| compound | symmetry | method | net magnetic moment μ [Bohr magnetons per atom] |
|---|---|---|---|
| trigonal MgRu$_2$O$_6$ | P321 | r²SCAN | 0.00 |